Simulation summary

rigid-ion Morse (force field) gives Ca1 O2 Sr1 (P-6m2) a volume per atom of 15 A^3/atom.